First-principles data

Calculations on In₅NP₂As₂(010) surface (space group Cm) (t_film = 4.1 Å) with r2SCAN+rVV10+SOC (remark: doubtful: it includes the strain energy of another functional's geometry) yield a γ_surf of 0.6 J/m2.